Calculated properties

1. unimolecular decomposition of SiH₂(PH₃)(g) to SiH(PH₃)(g) and H(g): CCSD(T)//ωB97X-D3(BJ) (remark: not checked against measurements) bond cleavage energy at 0 K 3.20 eV
2. gas-phase dissociation BCl(OEt) → B(OEt) + Cl: ωB97M-V//ωB97X-D3(BJ) (remark: not checked against measurements) bond cleavage energy at 0 K 3.04 eV
3. unimolecular decomposition of SiOBr₂(g) to SiOBr(g) and Br(g): CCSD(T)//ωB97X-D3(BJ) (remark: not checked against measurements) bond cleavage energy at 0 K 3.51 eV
4. unimolecular decomposition of GeFI₃(g) to GeFI₂(g) and I(g): PBE0-D3(BJ)//ωB97X-D3(BJ) (remark: not checked against measurements) bond cleavage energy at 0 K 2.40 eV
5. dissociation of gaseous Si₂Cl₆ into two SiCl₃ fragments: B2GP-PLYP-D3(BJ)//ωB97X-D3(BJ) (remark: not checked against measurements) bond cleavage energy at 0 K 3.30 eV
6. gas-phase dissociation AcOEt → CH3C(O)OCH2 + CH3, parent molecule: ethyl acetate: CCSD(T)//ωB97X-D3(BJ) (remark: not checked against measurements; a structure keeps a stray imaginary mode) bond cleavage energy at 0 K 3.80 eV
7. gas-phase dissociation Cr(acac)3 → Cr(acac)2 + acac, acac: acetylacetonato: PBE0-D3(BJ)//ωB97X-D3(BJ) (remark: not checked against measurements) bond cleavage energy at 0 K 3.19 eV
8. the gas-phase dissociation c-C3F6O → C2F3O (SMILES F[C]1OC1(F)F) + CF3, parent molecule: hexafluoropropylene oxide: r²SCAN-D4//ωB97X-D3(BJ) (remark: not checked against measurements) bond cleavage energy at 0 K 3.86 eV
9. gas-phase dissociation WF6(NHMe2) → WF5(NHMe2) + F: B2GP-PLYP-D3(BJ)//ωB97X-D3(BJ) (remark: not checked against measurements) bond cleavage energy at 0 K 3.88 eV
10. gas-phase dissociation CH2=CMeCOOMe → CH3OCO + CH3CCH2, parent molecule: methyl methacrylate: ωB97M-V//ωB97X-D3(BJ) (remark: not checked against measurements) bond cleavage energy at 0 K 4.38 eV
11. the gas-phase dissociation AlCl2(NMe3) → AlCl(NMe3) + Cl: CCSD(T)//ωB97X-D3(BJ) (remark: not checked against measurements) bond cleavage energy at 0 K 3.78 eV
12. unimolecular decomposition of PO₂I(g) to POI(g) and O(g): PBE0-D3(BJ)//ωB97X-D3(BJ) (remark: not checked against measurements) bond cleavage energy at 0 K 4.96 eV
13. gas-phase dissociation NEt → C2H5 + N, parent molecule: ethylnitrene: ωB97M-V//ωB97X-D3(BJ) (remark: not checked against measurements) bond cleavage energy at 0 K 3.19 eV
14. unimolecular decomposition of NbO₂(OH)(g) to NbO(OH)(g) and O(g): ωB97M-V//ωB97X-D3(BJ) (remark: not checked against measurements) bond cleavage energy at 0 K 6.69 eV
15. the gas-phase dissociation FeI(CO) → FeI + CO: CCSD(T)//ωB97X-D3(BJ) (remark: not checked against measurements; a ground state's spin is unsure) bond cleavage energy at 0 K 1.70 eV
16. gas-phase dissociation Cu(acac)2 → Cu(acac) + acac, acac: acetylacetonato: ωB97M-V//ωB97X-D3(BJ) (remark: not checked against measurements) bond cleavage energy at 0 K 3.02 eV